Calculated properties

monoclinic ordered Sn0.5Ge0.5Se2 (space group C2/m, #12), +0.75% biaxial strain parallel to (100) by HSE06+D3(BJ) -> theoretical band gap 0.85 eV
rhombohedral CsAlC2S6 (space group R-3, #148) by PBEsol -> elastic Debye temperature 258.7 K
triclinic Rb2LuGaBr3Cl3 (space group P1, #1) by PBEsol -> energy of formation -1.79 eV/atom
Zn2STe (space group C2) by PET-OMat-S (machine-learned potential) -> volume 24.7 Å³/atom
tetragonal AgScSe2 (space group I-42d, #122) by LDA (remark: doubtful: it includes the strain energy of another functional's geometry) -> energy of formation -0.89 eV/atom
Cd7ZnTe8 (space group P3m1) by r2SCAN -> lowest optical phonon at the zone centre (negative if imaginary) 14.86 cm⁻¹, mean lattice thermal conductivity at 300 K 3.701 W/(m K), lattice thermal conductivity across the c axis at 300 K 3.769 W/(m K), lattice thermal conductivity along the c axis at 300 K 3.564 W/(m K), mean lattice thermal conductivity at 300 K with a single isotope of each element 3.743 W/(m K)
tetragonal TaTiCrRu (space group P4mm, #99) by PBEsol -> volume 14.3 Å³/atom
monoclinic Ag2Ga2GeO6 (space group C2/m, #12), under 9 GPa pressure by DD-r2SCANH -> theoretical band gap 3.65 eV
Si3N2O3 (space group Cmcm) by r2SCAN (remark: doubtful: it relaxed to a cell whose proportions differ from the given one's by over 8%) -> transverse speed of sound in a polycrystal 5.963 km/s, elastic Debye temperature 945.5 K
Ti2NbSi2 (space group P4/mbm) by r2SCAN+SOC -> energy of formation -0.80 eV/atom
monoclinic Cu2InScO4 (space group C2/m, #12), fixed Cu2InAlO4 cell by PBEsol+U -> theoretical band gap 2.19 eV
cubic Sc4As3Se (space group Pm-3m, #221) by SevenNet-l3i5 (machine-learned potential) -> longitudinal speed of sound in a polycrystal 5.307 km/s, transverse speed of sound in a polycrystal 2.842 km/s, elastic Debye temperature 343.9 K